First-principles data

ordered Cu2CaSi0.5Ge0.5S4 in Amm2 by r²SCAN → density 3.604 g/cm³, mean distance to the nearest neighbour 2.275 Å, lattice constant a 8.282 Å, lattice constant b 8.435 Å, lattice constant c 9.121 Å, mean distance from the Ca site to its 4 nearest neighbours 2.760 Å
molybdenum nickel arsenide (Mo2NiAs) in P2_1/m by r²SCAN → density 9.592 g/cm³, mean distance to the nearest neighbour 2.470 Å, lattice constant a 5.189 Å, lattice constant b 3.894 Å, lattice constant c 5.750 Å, β of the conventional cell 104.1 °
Ir2Te in P63/mmc by r²SCAN → density 15.23 g/cm³, mean distance to the nearest neighbour 2.667 Å, lattice constant a 4.035 Å, lattice constant c 7.922 Å, mean distance from the Ir site to its 7 nearest neighbours 2.674 Å
SrAg4Sn in F-43m by PBEsol → density 8.534 g/cm³, mean distance to the nearest neighbour 2.959 Å, lattice constant a 7.918 Å, mean distance from the Ag site to its 6 nearest neighbours 2.799 Å
intermetallic ScCu2Ni2In in P-4m2 by r²SCAN → density 8.051 g/cm³, mean distance to the nearest neighbour 2.568 Å, lattice constant a 4.906 Å, lattice constant c 6.928 Å, mean distance from the Sc site to its 16 nearest neighbours 2.907 Å
intermetallic ZrZn2Ga in P6_3/mmc by r²SCAN → density 7.212 g/cm³, mean distance to the nearest neighbour 2.616 Å, lattice constant a 4.214 Å, lattice constant c 8.736 Å, mean distance from the Zn site to its 11 nearest neighbours 2.772 Å
SnPb2STe2 in Imm2 by r²SCAN → density 7.216 g/cm³, mean distance to the nearest neighbour 3.040 Å, lattice constant a 4.435 Å, lattice constant b 6.317 Å, lattice constant c 13.48 Å, mean distance from the Pb site to its 6 nearest neighbours 3.194 Å
barium mercury arsenide (Ba2HgAs2) in Cmc2_1 by r²SCAN → density 6.317 g/cm³, mean distance to the nearest neighbour 2.971 Å, lattice constant a 4.620 Å, lattice constant b 17.58 Å, lattice constant c 8.093 Å, mean distance from the Hg site to its 4 nearest neighbours 2.869 Å
PtPdRu6Si4 in Pm by r²SCAN → density 10.58 g/cm³, mean distance to the nearest neighbour 2.416 Å, lattice constant a 5.466 Å, lattice constant b 3.992 Å, lattice constant c 7.339 Å, β of the conventional cell 90.34 °
Si3CS8 in C2 by r²SCAN → density 1.995 g/cm³, mean distance to the nearest neighbour 2.008 Å, lattice constant a 8.062 Å, lattice constant b 14.07 Å, lattice constant c 5.547 Å, β of the conventional cell 111.1 °
C10H10I4N2Zn in P2_1/c by r2SCAN+D3(BJ) → density 2.843 g/cm³, mean distance to the nearest neighbour 1.375 Å, lattice constant a 8.005 Å, lattice constant b 21.91 Å, lattice constant c 10.20 Å, β of the conventional cell 107.3 °
Hf4VRuN4 in Cm by r²SCAN → density 12.29 g/cm³, mean distance to the nearest neighbour 2.097 Å, lattice constant a 9.890 Å, lattice constant b 4.498 Å, lattice constant c 6.190 Å, β of the conventional cell 115.2 °